1. Ba3Ca2Bi2O2 [P-4m2, No. 115]: DFT-PBEsol m_h* (harmonic average over directions) 0.156 m₀